DFT results

With optB86b-vdW on r2SCAN geometries, we obtain for vacancy-mediated aluminum diffusion in TaN (P-62m) (substituting for Ta, as a complex with a vacant Ta site) (remark: the same calculation in r2SCAN missed its lab check; may not be converged with the cell's size) an activation energy of diffusion at a fixed vacancy concentration of 4.02 eV.